- 4-atom Ti nucleus on an Al(111) substrate, lowest total energy among the structures sampled, no cluster-surface reaction: r2SCAN+rVV10 (remark: this method missed its lab check) binding energy per atom relative to isolated adatoms (positive = bound) 0.86 eV, adatom detachment energy (one atom, final state an isolated adatom) 0.92 eV, energy per atom above the bulk-metal reference 1.06 eV, average energy per atom needed to remove all atoms of the cluster from the surface to vacuum as free atoms 3.81 eV, energy cost of dividing into two surface-bound clusters with 2 and 2 atoms 1.66 eV
- surface reaction N₂H₄* + F* ⟶ NH₂NH* + HF* on the Rh(111) slab: rev-vdW-DF2 (remark: this method missed its lab check; a lower minimum lies just before the saddle) barrier height from the separately adsorbed reactants 0.03 eV
- Ru(0001), with a quarter layer of O in hcp hollows (2×2), after adsorbing 11.9 Cl per nm², reaction 1/2 Cl2(g) → Cl(surface), 1.01 nm² cell: r2SCAN+rVV10 (remark: this method missed its lab check; a rebuilt layer, which a real surface needn't reach) average reaction energy from zero to this coverage -1.45 eV, average reaction energy from 7.9 per nm² to this coverage -0.17 eV
- amorphous HfO₂ surface at a coverage of 6.7 OH per nm², O atom (bonded to H and O, and to Hf of the surface; donating an H bond to O) of intact adsorbed H2O2, adsorbed at an areal density of 0.84/nm²: r2SCAN ΔSCF on r2SCAN+rVV10 geometries (remark: its lab check passed, but had no case like this; one small patch, and a learned potential made the glass; less sure, as electrons probably drifted into a level that the hole pulls down) O 1s BE (vs. E_vac of the adsorbate-free surface, one-point calibration to experiment) 538.24 eV, O 1s BE shift from the substrate signal 3.89 eV, relaxation contribution to the O 1s chemical shift with respect to the substrate peak 1.24 eV